Calculated properties

compound, space group, system, theory, remark, result, expt.
rutile GeO2, P4_2/mnm, "Sn on the Ge site (SnGe), 1 of 8 replaced", HSE, -, computed largest eigenvalue gap in the neighborhood of the Fermi level 3.576 eV; computed energy gap between occupied and unoccupied states 3.576 eV, "undoped GeO2 (rutile, P42/mnm): band gap = 4.68 eV"
SrGa2Se2Te2, Cccm, "neutral Sr-on-Te antisite, 28-atom cell", HISS, doubtful, computed largest eigenvalue gap in the neighborhood of the Fermi level 0.733 eV, -
Rb2PdI2Br4, I4/mmm, -, TASK, -, computed largest eigenvalue gap in the neighborhood of the Fermi level 0.940 eV; computed energy gap between occupied and unoccupied states 0.940 eV, -
ZnCdMg2Te4, I-42m, "neutral vacancy on the Cd sublattice (VCd), 32 atoms per supercell", PBEsol+D3(BJ), "doubtful: the moment doesn't fit the electron count, so bands are partly filled on this k-mesh", computed largest eigenvalue gap in the neighborhood of the Fermi level 1.339 eV; computed energy gap between occupied and unoccupied states 0.000 eV, -
USrSe2O8, P-1, "S on the O site (SO) (site 5 of 8), 1 of 16 replaced", HSE, -, computed largest eigenvalue gap in the neighborhood of the Fermi level 3.540 eV; computed energy gap between occupied and unoccupied states 3.540 eV, -
ZnCd7Se8, Cm, "Cl on the Se site (ClSe) (site 1 of 8), 1 of 16 replaced", DFT-LDA, -, computed largest eigenvalue gap in the neighborhood of the Fermi level 0.230 eV; computed energy gap between occupied and unoccupied states 0.000 eV, -
half-Heusler PtTiGe, -, "Na on the Pt site (NaPt), 1 of 8 replaced", r²SCAN, -, computed largest eigenvalue gap in the neighborhood of the Fermi level 0.638 eV; computed energy gap between occupied and unoccupied states 0.000 eV, -
BiAuOSe, P2_1, "Te on the Se site (TeSe) (site 1 of 2), 1 of 8 replaced", HSE, -, computed largest eigenvalue gap in the neighborhood of the Fermi level 1.278 eV; computed energy gap between occupied and unoccupied states 1.278 eV, -
GaAsS3Se, P1, "neutral vacancy on the As sublattice (VAs), 36 atoms per supercell", ωB97X, doubtful, computed largest eigenvalue gap in the neighborhood of the Fermi level 6.147 eV, -
AlGa7N8, P3m1, "C on the N site (CN) (site 6 of 8), 12.5% C doping", DD-RSH-CAM, "doubtful: the k-mesh, or the interpolation on it, may be too coarse", computed largest eigenvalue gap in the neighborhood of the Fermi level 1.205 eV; total spin magnetic moment of the cell 0.120 Bohr magnetons; maximum site-projected spin moment 0.067 Bohr magnetons, -
AlGaSc2N4, P2/m, "In on the Al site (InAl), 1 of 4 replaced", HSE, -, computed largest eigenvalue gap in the neighborhood of the Fermi level 2.523 eV; computed energy gap between occupied and unoccupied states 2.523 eV, -
LiNbO3-type TiZnO3, -, "Pt on the Zn site (PtZn), 1 of 8 replaced", HSE, -, computed largest eigenvalue gap in the neighborhood of the Fermi level 2.682 eV; computed energy gap between occupied and unoccupied states 2.682 eV, undoped TiZnO3 (R-3): band gap = 3.06 eV
HgCd3Se4, Pm, "In on the Cd site (InCd) (site 1 of 3), 1 of 12 replaced", r2SCAN+D4, -, computed largest eigenvalue gap in the neighborhood of the Fermi level 0.539 eV; computed energy gap between occupied and unoccupied states 0.000 eV, -
Al5GaN6, Amm2, "neutral vacancy on the N sublattice (VN) (site 2 of 6), 48 atoms per supercell", HSE, -, computed largest eigenvalue gap in the neighborhood of the Fermi level 2.317 eV; computed energy gap between occupied and unoccupied states 0.991 eV; total spin magnetic moment of the cell 1 Bohr magnetons; maximum site-projected spin moment 0.075 Bohr magnetons, -
CsH6AsC2Se2, C2/c, "Si on the As site (SiAs), 1 of 4 replaced", optB88-vdW, -, computed largest eigenvalue gap in the neighborhood of the Fermi level 1.840 eV; computed energy gap between occupied and unoccupied states 0.507 eV, -
SnPb2MgTe4, P2/m, "neutral vacancy on the Pb sublattice (VPb) (site 2 of 2), 32 atoms per supercell", GGA-PBEsol, -, computed largest eigenvalue gap in the neighborhood of the Fermi level 0.263 eV; computed energy gap between occupied and unoccupied states 0.000 eV, -